{"compound": "hafnon (hafnium orthosilicate)", "system": "Ti_Hf–V_Si pair, charge -1, spin 1/2, about C2v symmetry, nucleus: Si with 4 O at 1.62 to 1.64 Å, 4.28 Å from the atom with the most spin, mean of 2 alike", "method": "DD-PBE0 on HSE06 geometries", "Voronoi spin population of the atom [electrons]": 0.000}
{"compound": "a-InZnO (In:Zn = 2:1)", "system": "O atom (bonded to 3 In and 1 Zn at 2.18 to 2.28 Å), pristine structure from quench run 5", "method": "r²SCAN", "remark": "such values missed their lab check; a learned potential made the glass", "¹⁷O quadrupole coupling C_Q (eQV_zz/h) [MHz]": 2.78, "quadrupolar asymmetry parameter ηQ": 0.77}
{"compound": "Ge(111) surface covered with adsorbed hydrogen", "system": "reaction GeH3SiH3(g) + H* → SiH3* + GeH4(g) (exchange with a surface group; the two bonds swap partners) at a surface Ge atom, in-plane supercell area 1.25 nm²", "method": "rev-vdW-DF2//r2SCAN+rVV10", "remark": "not checked against measurements", "barrier height referenced to the adsorbed state [eV]": 1.94, "saddle-point energy relative to the separated reactants [eV]": 1.73, "reverse barrier from the adsorbed products [eV]": 2.17, "overall activation energy, largest rise from any state to a later one, with desorption included [eV]": 1.94}
{"compound": "initially bare hexagonal La2O3(0001), after adsorbing 3.3 HF per nm²", "system": "reaction HF(g) → HF(surface, split or whole), 1.20 nm² cell", "method": "RPBE//r2SCAN+rVV10", "remark": "not checked against measurements; a rebuilt layer, which a real surface needn't reach", "average reaction energy from zero to this coverage [eV]": -2.11, "mean energy change of the reaction on going from 1.7 nm⁻² to this coverage [eV]": -2.91}
{"compound": "amorphous In-Zn oxide (In:Zn = 5:1)", "system": "H atom (neighbours In at 1.75 Å (which has 4 O), In at 2.38 Å (5 O); nearest O at 2.66 and 2.88 Å) at an O vacancy holding two H (charge 0; as two H on metals; the missing O was bonded to 3 In; nearest metals In at 2.0 Å, In at 2.3 Å, In at 2.5 Å, Zn at 2.9 Å and In at 3.4 Å)", "method": "LAK on r2SCAN geometries", "remark": "such values missed their lab check, which had only other elements; a learned potential made the glass", "C_Q(²H) [MHz]": 0.059, "quadrupolar asymmetry parameter ηQ": 0.24}
{"compound": "initially bare monoclinic HfO2(-111), after adding 10.7 HF per nm²", "system": "one impact of a neutral 25 eV Ar atom, incident along the normal, aimed at a point 0.1 Å from the highest Hf atom, on a line that passes 1.08 Å from F 1.5 Å above the top and 1.79 Å from F 0.9 Å above the top, slab at 0 K", "method": "r2SCAN molecular dynamics", "remark": "not checked against measurements; the total energy wasn't well conserved; one trajectory, not a mean", "exit energy of the reflected Ar [eV]": 4.71, "percentage of initial kinetic energy retained by the reflected argon [%]": 18.9, "kinetic energy of the HF ejected from the front [eV]": 0.51, "rotational and vibrational kinetic energy of the HF ejected from the front (as it comes clear) [eV]": 0.06}
{"compound": "bixbyite indium sesquioxide", "space_group": "No. 206", "system": "Hf_In–Oᵢ pair, most stable configuration of each charge state", "method": "HSE", "remark": "the pair may not be bound; the supercell may bias an open shell's anisotropy; not checked against measurements", "(+2/+1) charge transition level above the VBM at -1.5% hydrostatic volume change [eV]": 0.232, "(+2/+1) charge transition level above the VBM at +1.5% hydrostatic volume change [eV]": 0.334, "ε(+2/+1) − E_VBM at -2% (001) biaxial strain, lowest-energy orientation [eV]": 0.198, "ε(+2/+1) − E_VBM at +2% (001) biaxial strain, lowest-energy orientation [eV]": 0.334, "CTL (+2/+1) from the valence band edge at -1% strain, [110] uniaxial loading, most favourable orientation [eV]": 0.269, "CTL (+2/+1) from the valence band edge at +1% strain, [110] uniaxial loading, most favourable orientation [eV]": 0.298}
{"compound": "cubic scandium(III) oxide", "space_group": "No. 206", "system": "point defect Pb_Sc, at the 8a Wyckoff position with 6 O nearest neighbours, average distance 2.12 Å", "method": "HSE", "remark": "this method missed its lab check", "highest stable defect charge state [e]": 1, "lowest stable charge state [e]": -1}
{"compound": "alpha-quartz germanium oxide", "system": "point defect Hᵢ, charge +1, C1 symmetry, local vibrational mode: the 3rd highest of 3, a bend or wag of H across its bond to O, in a phonon gap", "method": "r²SCAN", "KE(defect H)/KE(mode)": 0.79, "squared amplitude of the normalised mass-weighted eigenvector on one O atom at a distance of 0.99 Å from the defect H": 0.08, "squared amplitude of the normalized mass-weighted eigenvector on an O atom close to the defect": 0.04, "inclination to the c axis of the motion of the hydrogen atom in the defect [°]": 39}
{"compound": "amorphous In-Ga oxide (In:Ga = 3:1)", "system": "O atom (bonded to 4 In; 3.35 Å from the defect) at an O vacancy holding two H (charge 0; as two H on metals; the missing O was bonded to 4 In; nearest metals In at 2.2 Å, In at 2.2 Å, In at 2.2 Å, In at 2.4 Å and In at 3.7 Å)", "method": "r²SCAN", "remark": "not checked against measurements; a learned potential made the glass; with the core hole its sign may differ", "O 1s binding energy shift in the initial-state approximation, relative to the O mean in the pristine film [eV]": -0.12, "defect-induced initial-state shift in the O 1s binding energy of the same atom [eV]": -0.01}
{"compound": "a-GaZnO (Ga:Zn = 1:1)", "system": "O atom (bonded to 1 Ga and 3 Zn; 3.30 Å from the defect) at an O vacancy (charge 0; the missing O was bonded to 1 Ga and 2 Zn; nearest metals Ga at 1.5 Å, Zn at 1.8 Å, Zn at 2.1 Å, Ga at 2.8 Å and Ga at 3.3 Å)", "method": "LAK on r2SCAN geometries", "remark": "such values missed their lab check; a learned potential made the glass; the sign means little, as η is near 1", "¹⁷O quadrupole coupling C_Q (eQV_zz/h) [MHz]": 1.85}
{"compound": "bare GaN(10-10)", "system": "surface N atom (bonded to 3 Ga, and to C of the adsorbate; level with the adsorbate-free surface's top heavy atom) beside intact adsorbed CO, coverage 1.01 per nm²", "method": "PBEsol ΔSCF on r2SCAN+rVV10 geometries", "remark": "its lab check passed, but had no case like this", "BE(N 1s) relative to E_vac of the surface prior to adsorption (single-line experimental calibration) [eV]": 402.30, "ΔEB(N 1s) relative to the substrate line [eV]": 0.22}
{"compound": "loss of one Cl atom from adsorbed RhCl(PF₃) to the Rh(100) surface, leaving Rh(PF₃)* and Cl*", "method": "harmonic transition-state theory on rev-vdW-DF2", "remark": "this method missed its lab check on barriers; a ligand is bound by another atom than usual", "log10 of the site-normalized backward rate constant in s⁻¹ at unit coverages, 300 °C": 9.7}
{"compound": "reaction Sc(Me-amd)3* + H* → Sc(Me-amd)2* + HMe-amd* on Sc/Si-terminated ScSi(010) (axes c < a < b)", "system": "HMe-amd: N,N'-dimethylacetamidine, Me-amd: N,N'-dimethylacetamidinate", "method": "RPBE//rev-vdW-DF2", "remark": "the saddle is only one stage's, and another may be higher; DFT didn't follow the whole path", "Ea relative to separately adsorbed reactants [eV]": 1.62}
{"compound": "α-In₂Se₃-type single layer of AlInSeTe₂ whose five atomic planes run Te, Al, Se, In, Te from the bottom up", "system": "optimized from a polar initial structure, lower metal tetrahedrally and upper metal octahedrally coordinated", "method": "HSE06 on r2SCAN+rVV10 geometries", "remark": "not checked against measurements", "VBM at Γ relative to the vacuum level above [eV]": -5.807, "energy of the conduction band bottom at M with the top-side vacuum level set to zero [eV]": -4.435}
{"compound": "amorphous-phase Na₂Si₂O₅", "system": "reaction Na-O + HF → Na-F + H-O of one molecule with one Na-O bond, at one 2.39 Å bond picked as typical, with the attacked Na bonded to 4 O, and the leaving O to 1 Si and 5 Na at angles of 80°, 81°, 105°, 117° and 155° to the bond, in the product", "method": "r2SCAN+rVV10", "remark": "a learned potential made the glass; other bonds change too; the molecule falls apart with no barrier", "distance between the attacked Na and the leaving O [Å]": 3.54, "Na–F distance (attacked atom to the molecule's F) [Å]": 2.24, "separation of the migrating hydrogen from the molecule-derived fluorine [Å]": 1.34, "interatomic distance between the departing O and the migrating H [Å]": 1.05}